| Formula | Case | Method | Remark | log10 of the bimolecular rate constant in cm³/(molecule·s) at 100 °C (high-pressure limit) | log10 of the bimolecular rate constant in cm³/(molecule·s) at 200 °C (high-pressure limit) | log10 of the bimolecular rate constant in cm³/(molecule·s) at 300 °C (high-pressure limit) | log10 of the bimolecular rate constant in cm³/(molecule·s) at 400 °C (high-pressure limit) |
|---|---|---|---|---|---|---|---|
| gas-phase reaction HF + cyclo[OSiH2OSiH2OSiH2OSiH2] → HOSiH2OSiH2OSiH2OSiH2F | second reactant: a molecular model of a siloxane ring of four Si; surface modeled: silica | transition-state theory with Eckart tunneling on r2SCAN-D4//ωB97X-D3(BJ) | not checked against measurements | -21.7 | -19.9 | -18.6 | -17.7 |
| gas-phase reaction Si(CH3)3(OCH3) + HOSiH2OSiH2OH → Si(CH3)3(OSiH2OSiH2OH) + CH3OH | path: proton relay through the neighboring OH; second reactant: a molecular model of a pair of neighbouring silanols; surface modeled: silica | transition-state theory with Eckart tunneling on ωB97M-V//ωB97X-D3(BJ) | not checked against measurements; the direct proton transfer may be lower | -33.8 | -30.5 | -28.2 | -26.6 |
| gas-phase protolysis Si(CH3)3(N(CH3)2) + HCOOH → Si(CH3)2(N(CH3)2)(OCHO) + CH4 | - | transition-state theory with Eckart tunneling on r2SCAN-D4//ωB97X-D3(BJ) | the same calculation in ωB97M-V missed its lab check on rates | -34.7 | -30.7 | -28.1 | -26.2 |
| gas-phase reaction SiCl3(CH2CH2CH3) + Si(OH)(CH3)(OSiH3)2 → Si(CH3)(OSiH3)2(OSiCl2(CH2CH2CH3)) + HCl | second reactant: a molecular model of a silanol beside a methyl; surface modeled: a low-k organosilicate | transition-state theory with Eckart tunneling on PW6B95-D3(BJ)//ωB97X-D3(BJ) | not checked against measurements; part of the path wasn't followed, so the barrier may be higher | -23.8 | -22.5 | -21.6 | -21.0 |
| homogeneous gas-phase protolytic reaction between SiH2Cl2 and HI producing SiHCl2I and H2 | - | transition-state theory with Eckart tunneling on ωB97M-V//ωB97X-D3(BJ) | this method missed its lab check on rates | -35.8 | -30.9 | -27.7 | -25.4 |
| gas-phase reaction HfI4 + C6H5OH → Hf(OC6H5)I3 + HI | second reactant: a molecular model of a phenolic hydroxyl; surface modeled: an oxidised carbon mask, or a resist | transition-state theory with Eckart tunneling on r2SCAN-D4//ωB97X-D3(BJ) | not checked against measurements | -15.5 | -15.3 | -15.1 | -15.0 |
| gas-phase reaction TiCl4 + Si(CH3)(OSiH3)3 → Ti(CH3)Cl3 + SiCl(OSiH3)3 | second reactant: a molecular model of a methyl; surface modeled: a low-k organosilicate | transition-state theory with Eckart tunneling on ωB97M-V//ωB97X-D3(BJ) | not checked against measurements; another of the model's groups binds in the highest saddle, which may lie too low | -39.7 | -34.8 | -31.6 | -29.3 |
| gas-phase formation of In(SiH3)(CH3)2 and CH4 from In(CH3)3 and SiH4 by silylation | - | transition-state theory with Eckart tunneling on PBE0-D3(BJ)//ωB97X-D3(BJ) | not checked against measurements | -30.5 | -27.0 | -24.6 | -22.8 |